First-principles data

[r²SCAN on r²SCAN+rVV10 geometries] amorphous HfO2 with 6.7 OH per nm², surface O atom (bonded to 3 Hf, and to Ti of the adsorbate; 2.7 Å below the adsorbate-free surface's top heavy atom) beside intact adsorbed Ti(OMe)4, coverage 0.84 per nm² (remark: one small patch, and a learned potential made the glass; a bond of the surface opens): Bader charge of O (ground state) = -1.32 e, Bader charge of O (with the core hole, counting its charge) = -0.81 e